AsBrV, nanosheet, 2L, parallel, top-layer As over bottom-layer Br / LDA (remark: doubtful) / work function: 4.39 eV
vanadium(IV) telluride (VTe₂), nanosheet, bilayer, 180° twist, Te on top of V / LDA / work function: 5.28 eV
TiSe2, sheet, two layers, parallel, Se over Ti / r2SCAN+D3(BJ) (remark: doubtful) / work function: 5.44 eV
silicon ditelluride (SiTe₂), nanosheet, bilayer, one layer rotated by 180°, Te directly above Te / GGA-PBEsol / work function: 4.83 eV
GeSSb₂Te₃, nanosheet, 2L, parallel, top-layer Te over bottom-layer Sb / rev-vdW-DF2 (remark: doubtful: the k-mesh, or the interpolation on it, may be too coarse) / work function: 4.40 eV
Pt₃Se₄Te₂, nanosheet, 2L, parallel, top-layer Se over bottom-layer Pt / LDA (remark: doubtful) / work function: 5.53 eV
B₂CTe, nanosheet, 2L, parallel, top-layer B over bottom-layer Te / LDA (remark: doubtful) / work function: 3.40 eV
AsBrCd₂, nanosheet, bilayer, one layer rotated by 180°, Cd directly above Cd / PBE+D3(BJ) (remark: doubtful) / work function: 4.55 eV
carbon (C), nanosheet / MS2 (remark: doubtful) / work function: 4.03 eV
Al₂GeI₂, nanosheet, bilayer, one layer rotated by 180°, I directly above I / r2SCAN+D3(BJ) / work function: 4.49 eV
GePbTe₂Tl₂, nanosheet, 2L, parallel, top-layer Te over bottom-layer Tl / optB88-vdW / work function: 5.19 eV
NbS2, sheet / GGA-PBE / work function: 6.18 eV
BrNNb, nanosheet, bilayer, one layer rotated by 180°, Br directly above Br / PBE+D3(BJ) (remark: doubtful) / work function: 4.61 eV
Pt2STe, sheet, two layers, parallel, S over Te / RPBE (remark: doubtful) / work function: 4.44 eV
tantalum(IV) sulfide (TaS₂), nanosheet, bilayer, parallel stacking, S over S / LDA / work function: 5.15 eV
HfSeTe, sheet, two layers, turned 180°, Te over Hf / r²SCAN / work function: 4.88 eV